Experiment gives FeS2 (Pa-3) at ambient pressure a Debye temperature of 637 K (calorimetric, near 0 K, from T^3 law). Experiment gives FeS2 (pyrite, Pa-3) at ambient pressure a Poisson's ratio of 0.15, a longitudinal speed of sound of 8.1 km/s and a transverse speed of sound of 5030 m/s. pyrite FeS2 in Pa-3 (at 15 GPa) was studied in DFT-PBEsol, where its Poisson's ratio (Hill average) equals 0.212, its longitudinal speed of sound in a polycrystal equals 9.319 km/s, its transverse speed of sound in a polycrystal equals 5.636 km/s and its elastic Debye temperature equals 815.6 K. Within DFT-PBEsol, MgPt in P-6m2 is found to have an elastic Debye temperature of 257.2 K. B2AsSb in P-4m2 (+1.2% biaxial strain parallel to (001)) was studied in HSE06@PBE, where its calculated band gap equals 1.3 eV. AlB2P2As in I-4m2 was studied in PET-OMAD-S (machine-learned potential) (remark: without LO-TO splitting), where its highest zone-center phonon frequency equals 687 cm⁻¹.